Simulation summary

a-InGaZnO4 obtained at a quenching rate of 3 K ps⁻¹, O atom (bonded to 1 In and 2 Ga; 2.71 Å from the defect) at interstitial H (charge -1; as H on metal; nearest metals Zn at 1.5 Å, Ga at 2.5 Å, Ga at 2.7 Å, In at 2.9 Å and Ga at 3.0 Å)
functional: LAK on r2SCAN geometries
remark: such values missed their lab check; a learned potential made the glass; usually not the lowest form at this charge; includes a lasting rearrangement of the glass
C_Q(¹⁷O): 5.40 MHz